Simulation summary

RPBE-D3//r2SCAN+rVV10 run on atomic F adsorbed on fluorinated rutile SnO2(110), with 4.7 terminal F and 4.7 bridging F per nm², 0.78 adsorbates per nm² (remark: not checked against measurements; depends on the slab's thickness) finished: adsorption energy, negative when adsorption is favourable = -0.23 eV, E_ads (vs. ½ F2) = 0.74 eV
vdW-DF2 run on TiI4 adsorbed on bare Ru(0001), coverage 0.99 per nm², intact (remark: the same calculation in r2SCAN+rVV10 missed its lab check; partly dissociated, with a bond stretched by over 18%; at best metastable, as a reacted form is lower in r2SCAN+rVV10) finished: adsorption energy, negative when adsorption is favourable = -3.20 eV
RPA+rSE@PBEsol//r2SCAN+rVV10 run on HF adsorbed on bare GaAs(110), coverage 0.74 per nm², intact (remark: not checked against measurements) finished: adsorption energy, negative when adsorption is favourable = -0.50 eV
r2SCAN+rVV10//rev-vdW-DF2 run on CH3CHCH2(ads) on IrSi(011) (b < a < c setting) with outermost Si layer (remark: the same calculation in rev-vdW-DF2 missed its lab check) finished: surface binding energy of the adsorbate, Eb (negative if bound) = -1.44 eV, formation energy w.r.t. CH4(g) + H2(g) = 1.73 eV